{"compound": "initially clean bixbyite Y2O3(111) after adsorption of 0.5 HCl/nm²", "system": "1.94 nm² surface cell", "method": "r2SCAN+rVV10", "remark": "from a provisional projection", "mean ICOHP in the starting surface of the yttrium–oxygen back bonds that remain intact, surface Y subsequently bonded to 1 added Cl [eV]": -4.04, "average Y-O back-bond ICOHP after surface modification (unbroken bonds, surface Y with 1 added Cl) [eV]": -3.73}
{"compound": "a rearranged form of amorphous SiO2 with F, after adsorbing 5.5 HF per nm²", "system": "1.45 nm² cell", "method": "r2SCAN+rVV10", "remark": "a rebuilt layer, which a real surface needn't reach; from a provisional projection; one patch of a glass that a learned potential made", "mean ICOHP in the starting surface of the silicon–oxygen back bonds that remain intact, surface Si subsequently bonded to 1 added F [eV]": -9.04, "average Si-O back-bond ICOHP after surface modification (unbroken bonds, surface Si with 1 added F) [eV]": -9.33}
{"compound": "bare anatase TiO2(101) after bromine-for-oxygen substitution (1.7 O nm⁻² replaced, Br:O exchange ratio 2:1)", "system": "1.16 nm² surface cell", "method": "r2SCAN+rVV10", "remark": "from a provisional projection", "mean ICOHP in the starting surface of the titanium–oxygen back bonds that remain intact, surface Ti subsequently bonded to 1 added Br [eV]": -4.33, "average Ti-O back-bond ICOHP after surface modification (unbroken bonds, surface Ti with 1 added Br) [eV]": -4.41}
{"compound": "structurally rearranged OH-functionalized amorphous InGaZnO4 surface following OH-to-Cl ligand exchange at 5.2 nm⁻²", "system": "1.16 nm² surface cell", "method": "r2SCAN+rVV10", "remark": "a rebuilt layer, which a real surface needn't reach; from a provisional projection; one patch of a glass that a learned potential made", "mean ICOHP in the starting surface of the gallium–oxygen back bonds that remain intact, surface Ga subsequently bonded to 1 added Cl [eV]": -6.02, "average Ga-O back-bond ICOHP after surface modification (unbroken bonds, surface Ga with 1 added Cl) [eV]": -5.93}
{"compound": "rearranged bare monoclinic HfO2(001) after adsorption of 0.9 HCl/nm²", "system": "1.05 nm² surface cell", "method": "r2SCAN+rVV10", "remark": "from a provisional projection", "mean ICOHP in the starting surface of the hafnium–oxygen back bonds that remain intact, surface Hf subsequently bonded to 1 added Cl [eV]": -5.24, "average Hf-O back-bond ICOHP after surface modification (unbroken bonds, surface Hf with 1 added Cl) [eV]": -4.76}
{"compound": "La2O3 (0001) facet (hexagonal phase, hydroxylated with OH, rearranged) after an areal HCl uptake of 6.7 nm⁻²", "system": "1.20 nm² surface cell", "method": "r2SCAN+rVV10", "remark": "a rebuilt layer, which a real surface needn't reach; from a provisional projection", "initial mean ICOHP of the La–O back bonds that survive modification, for surface La that ends up lifted and bonded to 2 added Cl [eV]": -3.34, "avg. intact La-O back-bond ICOHP (after modification, lifted surface La bonded to 2 added Cl) [eV]": -3.09}
{"compound": "hydroxylated rutile SnO2(110), with 4.7 terminal OH and 4.7 bridging OH per nm², after replacing 2.3 OH per nm² by F", "system": "1.29 nm² cell", "method": "r2SCAN+rVV10", "remark": "from a provisional projection; sensitive to the slab's thickness", "mean ICOHP in the starting surface of the tin–oxygen back bonds that remain intact, surface Sn subsequently bonded to 1 added F [eV]": -4.54, "average Sn-O back-bond ICOHP after surface modification (unbroken bonds, surface Sn with 1 added F) [eV]": -4.58}
{"compound": "clean monoclinic ZrO2(-111) surface after O-to-S exchange at 10.5 sites per nm²", "system": "1.33 nm² surface cell", "method": "r2SCAN+rVV10", "remark": "a rebuilt layer, which a real surface needn't reach; from a provisional projection", "mean ICOHP in the starting surface of the zirconium–oxygen back bonds that remain intact, surface Zr subsequently bonded to 3 added S [eV]": -3.75, "average Zr-O back-bond ICOHP after surface modification (unbroken bonds, surface Zr with 3 added S) [eV]": -4.26}
{"compound": "hydroxylated (010) face of beta-Ga2O3, originally bearing 5.8 terminal and 5.8 bridging OH per square nanometer, of which 0.7 per square nanometer are replaced by fluorine", "system": "1.37 nm² surface cell", "method": "r2SCAN+rVV10", "remark": "from a provisional projection", "mean ICOHP in the starting surface of the gallium–oxygen back bonds that remain intact, surface Ga subsequently bonded to 1 added F [eV]": -4.88, "average Ga-O back-bond ICOHP after surface modification (unbroken bonds, surface Ga with 1 added F) [eV]": -4.86}